Calculated properties

[rev-vdW-DF2] reaction Ni(CH2CHCH2)(Cp)* → Ni(Cp)* + CH2CHCH2* on Al/Ni-terminated NiAl(110) precovered with 12.8 Al per nm², simulation cell of 0.94 nm² in the surface plane (remark: this method missed its lab check on clean surfaces' barriers; DFT didn't follow the whole path): reaction barrier measured from the adsorbed reactant = 0.52 eV, Ea,app (from the gas-phase reactant) = -0.26 eV
[r²SCAN+rVV10//rev-vdW-DF2] dissociation of adsorbed CH3NH into adsorbed CH2NH and H on Mo(321) (remark: the same calculation in rev-vdW-DF2 missed its lab check): reaction barrier measured from the adsorbed reactant = 0.48 eV
[r²SCAN+rVV10//rev-vdW-DF2] reaction Ir(MeCp)(cod)* → Ir(cyclo[C(CH2)CHCHCHCH])(cod)* + H* on Ir(111) precovered with 0.6 (MeCp) per nm², 1.61 nm² cell, cod: 1,5-cyclooctadiene (remark: the same calculation in rev-vdW-DF2 missed its lab check on clean surfaces' barriers): reaction barrier measured from the adsorbed reactant = 0.67 eV
[optB88-vdW//rev-vdW-DF2] H–P bond breaking in PH* to yield H* and P* on Si-terminated IrSi(011) (crystal axes b < a < c) (remark: the same calculation in rev-vdW-DF2 missed its lab check): reaction barrier measured from the adsorbed reactant = 0.30 eV
[r²SCAN+rVV10//rev-vdW-DF2] RhO(Me-amd)* → RhO* + Me-amd* over Rh(111), Me-amd: N,N'-dimethylacetamidinate (remark: the same calculation in rev-vdW-DF2 missed its lab check; the slab's lower magnetic state isn't used): reaction barrier measured from the adsorbed reactant = 0.68 eV
[RPBE//rev-vdW-DF2] dissociation of adsorbed HCOOH into adsorbed COOH and H on Ru(10-11): reaction barrier measured from the adsorbed reactant = 0.04 eV, Ea,app (from the gas-phase reactant) = 0.03 eV
[optB88-vdW//rev-vdW-DF2] dissociation of adsorbed SiCl3CH3 into SiCl2CH3* and Cl* on Si-terminated t-MoSi2(112) (tetragonal) (remark: the same calculation in rev-vdW-DF2 missed its lab check): reaction barrier measured from the adsorbed reactant = 0.76 eV, Ea,app (from the gas-phase reactant) = 0.22 eV
[optB88-vdW//rev-vdW-DF2] IrCl(CO)2* fragmentation step giving IrCl(CO)* + CO* on an IrAl(110) slab with an Al/Ir mixed termination (remark: the same calculation in rev-vdW-DF2 missed its lab check; the barrier may be too low, as DFT didn't follow the whole path): reaction barrier measured from the adsorbed reactant = 0.12 eV
[optB88-vdW//rev-vdW-DF2] reaction Ti(N(CH3)2)4* → Ti(N(CH3)2)3* + N(CH3)2* on Si-terminated C54-TiSi2(111) (remark: the same calculation in rev-vdW-DF2 missed its lab check): reaction barrier measured from the adsorbed reactant = 0.31 eV, Ea,app (from the gas-phase reactant) = -1.68 eV
[r²SCAN+rVV10//rev-vdW-DF2] Cl atom transfer from adsorbed SiCl2 to the Si-terminated NiSi2(111) surface, leaving SiCl* (remark: the same calculation in rev-vdW-DF2 missed its lab check): reaction barrier measured from the adsorbed reactant = 0.22 eV, Ea,app (from the gas-phase reactant) = -1.81 eV
[r²SCAN+rVV10//rev-vdW-DF2] the reaction Al(iPr-amd)(C2H5)2* → Al(iPr-amd)(C2H5)* + C2H5* on Al/Co-terminated CoAl(110), iPr-amd: N,N'-diisopropylacetamidinate (remark: the same calculation in rev-vdW-DF2 missed its lab check; the saddle has no imaginary mode on a rigid slab; the slab's lower magnetic state isn't used): reaction barrier measured from the adsorbed reactant = 0.10 eV, Ea,app (from the gas-phase reactant) = -1.56 eV
[optB88-vdW//rev-vdW-DF2] dissociation of adsorbed CNH into adsorbed CN and H on W(110) (remark: the same calculation in rev-vdW-DF2 missed its lab check): reaction barrier measured from the adsorbed reactant = 0.99 eV